Simulation summary

| compound | symmetry | theory | mean atomic volume [Å³/atom] |
|---|---|---|---|
| Ti3Si | No. 223 | rev-vdW-DF2 | 15.3 |